Computed values

At the TASK level, the La-on-Si substitutional center near the interface of SiO2 with the polar basal planes of 4H-SiC (C-coordinated site (CN = 4) in 4H-SiC, d = 0.9 Å from interface 2, (000-1) C face in contact with SiO2) (remark: one site in one model; one charge is only metastable; includes a wider rearrangement of the stack; not converged with the cell's size) shows a thermodynamic charge-state transition energy (-1/-2) measured from the valence band top of 4H-SiC of 3.23 eV.